{"compound": "GeSi2Sn", "space_group": "R3m, rhombohedral", "system": "Bi atom occupying a Sn lattice site, 1 in 7", "method": "DFT (PBEsol)", "a [Å]": 4.074, "c-axis length [Å]": 20.14, "average nearest-neighbor distance at the 4-coordinate dopant site [Å]": 2.684, "per-atom volume change ΔV/V0 [%]": 0.725}